First-principles data

wurtzite AlN [P63mc], Ga on Al's site next to Y on Al's site, charge +1, spin 1/2, about C1 symmetry, nucleus: N with 2 Al at 1.91 to 1.95 Å, 1 Ga at 1.97 Å and 1 Y at 2.20 Å, with the most spin; r2SCAN on HSE06 geometries (remark: in a test radical the isotropic part was over 25% off the all-electron value); ¹⁴N isotropic hyperfine coupling constant: 41.0 MHz; ¹⁴N anisotropic hyperfine constant b (A∥ = a + 2b): 29.5 MHz